We ran r2SCAN+SOC on Mg3SeTe2 (space group #71) and found that its volume is 24.4 Å³/atom.